DFT results

DFT-LDA run on ordered Sn0.5Ge2.5C in Cmm2 (remark: without LO-TO splitting) finished: top optical phonon = 556 cm⁻¹
PET-OMat-S (machine-learned potential) run on RbAlGeBr6 in P312 (remark: without LO-TO splitting) finished: top optical phonon = 278 cm⁻¹
DFT (PBEsol) run on LaCoCd5 in P4/mmm (remark: without LO-TO splitting) finished: top optical phonon = 192 cm⁻¹
DFT (r2SCAN) run on Cu3Au-type HfIr3 (remark: without LO-TO splitting) finished: top optical phonon = 175 cm⁻¹
DFT (r2SCAN) run on Ba2AlNbO6 in Fm-3m, at 1.5 GPa (remark: without LO-TO splitting) finished: top optical phonon = 770 cm⁻¹
DFT (r2SCAN) run on BaCuGe3 in I4mm (remark: without LO-TO splitting) finished: top optical phonon = 203 cm⁻¹
MACE-MPA-0 (machine-learned potential) run on CaAg2 in Imma, biaxially strained by +1.5% in the (010) plane (remark: without LO-TO splitting) finished: top optical phonon = 170 cm⁻¹
PET-MAD-S 1.6 (machine-learned potential) run on Ga4BAs5 in I-4 (remark: without LO-TO splitting) finished: top optical phonon = 540 cm⁻¹